Calculated properties

At the PET-OMat-S+D3(BJ) (machine-learned potential) level, NaBeP (P6<sub>3</sub>/mmc, #194) shows a direction-averaged lattice contribution to the thermal conductivity at 300 K of 16.92 W/m-K, a κ<sub>lat</sub> ⊥ c at 300 K of 22.14 W/m-K, a κ<sub>L</sub> along the c axis at 300 K of 6.487 W/m-K and a directionally averaged lattice thermal conductivity at 300 K without isotope scattering of 16.92 W/m-K.
At the PET-OMAD-S (machine-learned potential) level, NbTi<sub>3</sub>C<sub>2</sub>N<sub>2</sub> (I4/mmm, #139) shows an incompressibility of 250 GPa.
At the HSE06 level, Ga<sub>3</sub>AlP<sub>2</sub>Sb<sub>2</sub> (P3m1, #156) (uniaxial strain ε = +1% along [11-20]) shows an average volume per atom of 24.7 Å^3/atom.
According to r2SCAN+rVV10, Mo<sub>2</sub>CoB<sub>2</sub> (Immm, #71) has a mean density of states in a window of roughly ±0.2 eV centred on E<sub>F</sub> of 0.517 states/eV per atom.